PtSi (100) surface (space group No. 62), outer planes as cut: Pt/Pt/Si/Si at depths of 0.0/0.1/1.0/1.9 Å, axes: 5.7 × 3.6 × 6.0 Å
functional: rev-vdW-DF2
remark: not checked against measurements
work function Φ: 5.5 eV
experimental value: PtSi (Pnma): work function = 5.4 eV (300 K)